(100) In2GaP3 surface (space group I-4m2), 6.1 Å film / PET-OMAD-S (machine-learned potential) / surface energy: 0.78 J m-2
(11-20) h-BN-type magnesium monoxide surface, 10.5 Å film / LAK (remark: doubtful: it includes the strain energy of another functional's geometry) / surface energy: 1.37 J m-2; vs experiment: MgO (Fm-3m): mean surface energy = 1.04 J/m² (total surface energy, extrapolated to 0 K, heat of solution)